{"formula": "YCu2Al3", "sg": "P6/mmm", "xc": "DFT (LDA)", "softest optical mode frequency at q = 0 (negative if unstable) [cm-1]": 131.3}
{"formula": "Ti2IrN", "sg": "R-3m, rhombohedral", "xc": "PET-OMat-S (machine-learned potential)", "softest optical mode frequency at q = 0 (negative if unstable) [cm-1]": 106.1}
{"formula": "L12 FePd3", "observed": "ordered moment 2.73 μB (Cu3Au type, for Fe, 300 K, neutron diffraction and magnetization)", "xc": "r²SCAN+rVV10", "N(E) within ~0.4 eV of E_F [states/eV per atom]": 0.697, "spin polarization near E_F [%]": -45.68, "largest local spin magnetic moment μ_spin [μ_B]": 3.566}
{"formula": "ordered Ba0.5Sr1.5Zn", "sg": "P4mm, tetragonal", "xc": "WC", "N(E) within ~0.2 eV of E_F [states/eV per atom]": 0.846}
{"formula": "Ti4RuAlN2", "sg": "P-6m2, hexagonal", "xc": "hybrid DFT (HSE06)", "calculated bandgap [eV]": 0.00}
{"formula": "Hf2WAl3", "sg": "R-3m, rhombohedral", "xc": "DFT (PBEsol)", "enthalpy of formation [eV/atom]": -0.34}
{"formula": "Ti2GaC", "sg": "R3m, rhombohedral", "xc": "PET-MAD-S 1.6 (machine-learned potential)", "K_0 [GPa]": 136}
{"formula": "In4LiI5", "sg": "R-3m", "xc": "HISS+SOC", "CBM effective mass [m0]": 0.36}
{"formula": "Ga4P3N", "sg": "Cm, monoclinic", "xc": "BLYP", "remark": "doubtful: it includes the strain energy of another functional's geometry", "mixing enthalpy with respect to P63mc GaN and P63mc GaP [meV atom⁻¹]": 166.7}
{"formula": "Zr3SeTe5", "sg": "P3m1, trigonal", "case": "+1.6% biaxial strain in the (0001) plane, other dimensions held", "xc": "r²SCAN+D3(BJ)", "remark": "without LO-TO splitting", "highest-frequency Γ mode without LO–TO splitting [cm-1]": 225}
{"formula": "CrCo2In", "sg": "Fm-3m, cubic", "case": "on the lattice of TiCo2In", "xc": "DFT (r2SCAN)", "softest optical mode frequency at q = 0 (negative if unstable) [cm-1]": 142.5}
{"formula": "CdSb2", "sg": "Pna2_1, orthorhombic", "xc": "DFT (PBEsol)", "K_0 [GPa]": 38}
{"formula": "Fe2Pd7", "sg": "Fmmm, orthorhombic", "xc": "hybrid DFT (HSE06)", "magnetic moment [μB/atom]": 1.04}
{"formula": "MgZn2S3", "sg": "I-4m2", "case": "+2.25% shear strain between [001] and [110]", "xc": "hybrid DFT (HSE06)", "calculated bandgap [eV]": 3.62}
{"formula": "MgLaScCd", "sg": "F-43m, cubic", "case": "+2% uniaxial strain along [100], other dimensions held", "xc": "DFT (PBEsol)", "softest optical mode frequency at q = 0 (negative if unstable) [cm-1]": 91.57}
{"formula": "HfTaSi", "sg": "P4/nmm, tetragonal", "xc": "hybrid DFT (HSE06)", "enthalpy of formation [eV/atom]": -0.74}
{"formula": "Sr3Ca5N4F4", "sg": "Cm, monoclinic", "xc": "DFT (PBEsol)", "calculated bandgap [eV]": 1.71}
{"formula": "Mg2TiSn", "sg": "P4/mmm, tetragonal", "xc": "MACE-MPA-0 (machine-learned potential)", "remark": "without LO-TO splitting", "highest-frequency Γ mode without LO–TO splitting [cm-1]": 257}
{"formula": "InGa3Al2P6", "sg": "Pmm2, orthorhombic", "xc": "HSE12", "calculated E_g^dir [eV]": 2.337}
{"formula": "TiNbW2N4", "sg": "Pmm2, orthorhombic", "xc": "DFT (PBEsol)", "atomic volume [Å^3/atom]": 10.0}
{"formula": "GaB2P3", "sg": "Imm2, orthorhombic", "xc": "PET-MAD-S 1.6 (machine-learned potential)", "shear modulus (VRH average) [GPa]": 101.7, "Hill Young's modulus E_H [GPa]": 242.3, "Poisson's ratio (Hill)": 0.191, "estimated Vickers hardness (empirical correlation) [GPa]": 15.36, "polycrystalline longitudinal elastic wave velocity v_l [km s⁻¹]": 8.575, "transverse sound velocity v_t of the polycrystalline aggregate [km s⁻¹]": 5.298}
{"formula": "ZrZnSb2", "sg": "Amm2, orthorhombic", "case": "on the lattice of ZrAlSb2", "xc": "DFT (r2SCAN)", "average distance from each atom to its closest neighbor [angstrom]": 2.809, "mean distance d_avg of the 7 nearest atoms from the Zn site [angstrom]": 2.868}
{"formula": "Sc2TiGaC", "sg": "P4/mmm", "xc": "WC", "enthalpy of formation [eV/atom]": -0.71}
{"formula": "ordered AlAs0.4Sb0.6", "sg": "I-4m2, tetragonal", "case": "+1% biaxial strain in the (001) plane", "xc": "MS0", "atomic volume [Å^3/atom]": 27.3}